Simulation summary

* cubic Y2O3 (Ia-3), Al on Y's site next to Hf on Y's site, charge -1, on the Y site with 6 O at 2.25 to 2.33 Å and the Y site with 6 O at 2.28 Å: r²SCAN (remark: such values missed their lab check) initial-state O 1s binding-energy shift from the perfect crystal (mean over 2 atoms 3.3 Å from the defect's centre, the higher in value of 2 sorts there) 0.01 eV, initial-state O 1s binding-energy shift from the perfect crystal (one atom 4.4 Å from the defect's centre) -0.14 eV, initial-state O 1s binding-energy shift from the perfect crystal (one atom 4.5 Å from the defect's centre, the lower in value of 2 sorts there) -0.41 eV, initial-state O 1s binding-energy shift from the perfect crystal (one atom 4.5 Å from the defect's centre, the higher in value of 2 sorts there) -0.01 eV, initial-state O 1s binding-energy shift from the perfect crystal (one atom 4.8 Å from the defect's centre) -0.43 eV
* monoclinic HfO2, Sc_Hf-V_O pair, +1 charge state, on the oxygen site with 3 hafnium neighbors between 2.04 and 2.14 Å: r²SCAN (remark: such values missed their lab check) initial-state O 1s binding-energy shift from the perfect crystal (one atom 4.5 Å from the defect's centre) 0.44 eV, initial-state O 1s binding-energy shift from the perfect crystal (one atom 5.2 Å from the defect's centre) 0.64 eV
* ordered Hf0.5Zr0.5O2 (Pc, no. 7), La_Hf-Y_Zr pair, polar o-phase, (001) planes stacked Hf/Zr/Hf/Zr, q = 0: r²SCAN (remark: such values missed their lab check) initial-state O 1s binding-energy shift from the perfect crystal (one atom 4.0 Å from the defect's centre, the higher in value of 2 sorts there) -0.10 eV, initial-state O 1s binding-energy shift from the perfect crystal (one atom 4.1 Å from the defect's centre) -0.18 eV, initial-state O 1s binding-energy shift from the perfect crystal (one atom 4.6 Å from the defect's centre) 2.73 eV, initial-state O 1s binding-energy shift from the perfect crystal (one atom 6.9 Å from the defect's centre) 0.27 eV
* baddeleyite (ZrO2), C_O-Ca_Zr pair, -2 charge state, on the oxygen site with 3 zirconium neighbors between 2.05 and 2.16 Å: r²SCAN (remark: such values missed their lab check) initial-state O 1s binding-energy shift from the perfect crystal (one atom 3.3 Å from the defect's centre, the lower in value of 2 sorts there) -0.43 eV, initial-state O 1s binding-energy shift from the perfect crystal (one atom 3.3 Å from the defect's centre, the higher in value of 2 sorts there) -0.33 eV, initial-state O 1s binding-energy shift from the perfect crystal (one atom 3.5 Å from the defect's centre) -0.30 eV, initial-state O 1s binding-energy shift from the perfect crystal (mean over 2 atoms 3.9 Å from the defect's centre) -0.66 eV, initial-state O 1s binding-energy shift from the perfect crystal (one atom 4.3 Å from the defect's centre) -0.61 eV